First-principles data

Crystal  Space group  System  Theory  Remark  Mean density of states in a window of roughly ±0.4 eV centred on E_F [states/eV per atom]
HfNiAuAl  P3̄m1, trigonal  Ta at the Hf position, 1-in-8 replacement  r²SCAN  -  0.422
Bi₂O₂Te  I4/mmm, tetragonal  Ta at the Bi position, 1-in-10 replacement  GGA-PBEsol  -  0.243
Ca₃Pd₉B₂Ge  P3̄, trigonal  Sc at the Ca position (12-fold site), 1-in-9 replacement  GGA-PBEsol  -  0.334
Cu3Au-type Pt₃In  -  As at the In position, 6.25% As-doped  GGA-PBEsol  -  0.656
WCo  P63/mmc  -  HSE  -  0.560
Pd₄NiCuSn₂  Pmmm, orthorhombic  neutral Pd-on-Sn antisite, 32-atom simulation cell  vdW-DF2  doubtful: the average over energy may be far from the value at the Fermi level itself, and can even change the other way  0.465
Ti₃Ta₂Ru₄Co  P4mm, tetragonal  neutral Ti vacancy (next to 4 Co, 4 Ru, 1 Ta and 5 Ti), 40-atom simulation cell  HSE  -  0.549
Pt₆AgSn  P4/mmm, tetragonal  -  r²SCAN  -  0.810